Computed values

Crystal & Space group & Case & Method & Remark & Result & observed \\
\hline
rhombohedral SnSi$_3$CGe$_3$ & R3m, #160 & $\mathrm{Vac_{Ge}}^{0}$ defect (site 1 of 3), 32-atom simulation cell & GGA-PBE & - & mean density of states in a window of roughly ±0.4 eV centred on E$_F$ 0.188 states/eV per atom & - \\
WC-type tantalum monocarbide & - & $\mathrm{H_{i}}^{0}$ defect, 36-atom simulation cell & GGA-PBE & - & mean density of states in a window of roughly ±0.4 eV centred on E$_F$ 0.660 states/eV per atom & - \\
trigonal In$_3$NAs$_2$ & P3m1, #156 & $\mathrm{C_{N}}$ defect, 1 in every 4 substituted & PBE+D3 & - & mean density of states in a window of roughly ±0.4 eV centred on E$_F$ 0.153 states/eV per atom & - \\
orthorhombic HfTaMoNb$_2$C$_5$ & Imm2, #44 & - & GGA-PBE & - & mean density of states in a window of roughly ±0.4 eV centred on E$_F$ 0.380 states/eV per atom & - \\
rhombohedral CSi$_7$ & R3, #146 & - & GFN1-xTB (tight binding) & - & mean density of states in a window of roughly ±0.4 eV centred on E$_F$ 0.218 states/eV per atom & - \\
cubic FeCo & Pm$\bar{3}$m, #221 & - & r2SCAN meta-GGA & doubtful & mean density of states in a window of roughly ±0.4 eV centred on E$_F$ 0.389 states/eV per atom; spin polarization P close to the Fermi level -34.51 % & - \\
rhombohedral HfZrC$_2$ & R$\bar{3}$m, #166 & $\mathrm{B_{C}}$ defect, 1 in every 32 substituted & r2SCAN meta-GGA & doubtful: the k-mesh, or the interpolation on it, may be too coarse & mean density of states in a window of roughly ±0.4 eV centred on E$_F$ 0.110 states/eV per atom & - \\
cubic dititanium carbide & - & $\mathrm{Vac_{C}}^{0}$ defect, 24-atom simulation cell & GGA-PBE & - & mean density of states in a window of roughly ±0.4 eV centred on E$_F$ 0.745 states/eV per atom & - \\
hexagonal TaWS$_4$ & P$\bar{6}$m2, #187 & $\mathrm{As_{S}}$ defect (next to 3 Ta), 1 in every 16 substituted & PBE+D3(BJ) & - & mean density of states in a window of roughly ±0.4 eV centred on E$_F$ 0.366 states/eV per atom & - \\
SnCSi4 & Cm & - & r2SCAN meta-GGA & - & mean density of states in a window of roughly ±0.4 eV centred on E$_F$ 0.140 states/eV per atom & - \\
monoclinic TaNbAl$_6$ & C2/m, #12 & - & RPBE & - & mean density of states in a window of roughly ±0.4 eV centred on E$_F$ 0.164 states/eV per atom & - \\
B2 PdMn & - & - & GGA-PBEsol & - & mean density of states in a window of roughly ±0.4 eV centred on E$_F$ 0.568 states/eV per atom; spin polarization P close to the Fermi level -44.70 %; highest spin magnetic moment among all atomic sites 3.879 μ_B; Drude plasma energy ħω_p averaged over directions 6.588 eV; direction-averaged ρλ 8.123 10⁻¹⁶ Ω m² & PdMn (CuAuI type, P4/mmm): ordered moment 4.4 μB (for Mn, 298 K, neutron diffraction) \\